Compound & Space group & Case & Functional & Remark & Result \\
\hline
TaAl₃ & I4/mmm & TiAl3-type (D022) structure, sheared on the (001) plane in the [010] direction under a constant hydrostatic tension of 2 GPa, other stresses allowed to relax, stress and strain zeroed at the hydrostatic state & GGA-PBEsol & past the first instability in r2SCAN & true shear stress τ at γ = 21% 15.5 GPa; true shear stress τ at γ = 24.5% 16.3 GPa; true shear stress τ at γ = 28% 16.7 GPa; true shear stress τ at γ = 31.5% 16.4 GPa \\
o-HfO₂ & Pca2₁ & complex formed by a La-for-Hf substitution and an O monovacancy, charge 0, spin 1/2, on the O site with 3 Hf at a mean 2.10 Å, about C1 symmetry, nucleus: Hf with 7 O at 2.02 to 2.26 Å, 3.5 Å from the atom with the most spin & r²SCAN on HSE06 geometries & hardly checked against measurements for such a metal; the electron may be partly the host's own; the orbital term is left out, and may be large; the isotropic part lacks core polarization & isotropic hyperfine coupling constant of ¹⁷⁷Hf 22.3 MHz; axial part (A∥ − A_iso)/2 of the ¹⁷⁷Hf hyperfine tensor 0.75 MHz \\
amorphous mixed oxide of indium, gallium and zinc in the atomic proportions 1:4:1 & - & Ga atom (bonded to 4 O; 3.74 Å from the defect) at an O vacancy (charge +2; the missing O was bonded to 3 Ga; nearest metals Ga at 1.6 Å, Ga at 2.3 Å, Ga at 3.0 Å, Ga at 3.2 Å and Ga at 3.3 Å) & r²SCAN & such values missed their lab check; a learned potential made the glass; includes a lasting rearrangement of the glass & ⁷¹Ga quadrupolar coupling constant C_Q 20.4 MHz; electric-field-gradient (EFG) asymmetry η 0.65 \\
O vacancy with added H near the amorphous ZrO₂/amorphous Al₂O₃ interface & - & 0.1 Å into the a-Al₂O₃ from interface 1 & HSE & one site in one model; the defect moves or rebonds away from this site & net spin moment, q = +1 0.00 μB; d_min of the H atom (bond to Al, q = +1) 1.637 Å; q_IAO(H), charge state +1 -0.24 e \\
Al₄Ca & I4/mmm & complex formed by N at an interstitial site and an Al monovacancy, vacancy on the 4e Al site, in a hole beside the vacant site & r²SCAN + defect scattering theory & not checked against measurements; less reliable, as a host atom has left its site & direction-averaged residual resistivity per atomic percent in the dilute limit 45.1 μΩ cm per at.%; a-axis residual resistivity per atomic percent in the dilute limit 25.2 μΩ cm per at.%; out-of-plane (c-axis) residual resistivity per at.%, dilute limit 84.9 μΩ cm per at.% \\
Hf₂Si₂O₅N₂ (amorphous) & - & reaction Hf-O + HBr → Hf-Br + H-O of one molecule with one Hf-O bond, one representative bond, length 2.27 Å, reacting Hf center with 5 O and 2 N neighbors, departing O with 3 Hf at 101° and 106° relative to the bond & PBE0-D3(BJ) on r²SCAN+rVV10 geometries & the same calculation in r2SCAN+rVV10 missed its lab check on reaction energies; a learned potential made the glass; other bonds change too; the search is unsure in glasses with a metal; the molecule falls apart with no barrier; the attacked bond doesn't fully break & energy of the product minus that of the free molecule plus the empty glass 1.80 eV \\
bond cleavage in adsorbed CH₃CCH yielding CH₂CCH* + H* on the Mo/Si termination of tetragonal MoSi₂(110) & - & - & harmonic transition-state theory on rev-vdW-DF2 & this method missed its lab check on barriers & 200 °C forward rate constant, log10(k/s⁻¹) 4.5; 300 °C forward rate constant, log10(k/s⁻¹) 6.0; 400 °C forward rate constant, log10(k/s⁻¹) 7.0; log10 of the reverse rate coefficient in s⁻¹ per surface site at 300 °C, for unit coverages of the reacting species 9.5; log10 of the reactive sticking probability at 300 °C 0.0 \\
SnSSe/ZrSe₂ van der Waals bilayer midway between AbC AcB and AbC BaC stacking, upper SnSSe layer with Se facing ZrSe₂, S facing vacuum and Sn in between & - & stacking written from the bottom layer up, anion sites capitalized, lattice mismatch fully accommodated by strain & HSE06-D3(BJ) on r²SCAN+rVV10 geometries & not checked against measurements; sensitive to the layer spacing, which this method didn't relax & stacking energy with respect to AbC AcB 35.79 meV per unit cell \\